1. Ti2Pt9Au (space group P4/mmm): r2SCAN shear modulus 85.6 GPa, Young's modulus 230 GPa, Poisson ratio 0.34, density 18.5 g/cm³, hydrostatic bulk modulus 245 GPa, universal anisotropy index 0.26